We ran rev-vdW-DF2 on Br4ICl3 [Imm2, No. 44] and found that its volume is 30 Å³ per atom.

When ScIn2Se4 [R-3m, No. 166] is calculated with BEEF-vdW, the volume is 30 Å³ per atom.

When Ag4SiSe4 [Cm, No. 8] is calculated with MACE-MPA-0 (machine-learned potential), the volume is 23 Å³ per atom.

When Ca4Bi4O8IBr3 [Cm, No. 8] is calculated with GGA-PBEsol, the volume is 20 Å³ per atom.

We ran HSE on KAgLa2Cd2F12 [P-6, No. 174] and found that its volume is 14 Å³ per atom.

When Ti4Hf2Ir4Co2Al3Ga [Fmm2, No. 42] is calculated with GGA-PBEsol, the volume is 15 Å³ per atom.

We ran GGA-PBEsol on MgPd2Al2 [P-1] and found that its volume is 16 Å³ per atom.

When Au5CuNi3 [Fmm2] is calculated with GGA-PBEsol, the volume is 14 Å³ per atom.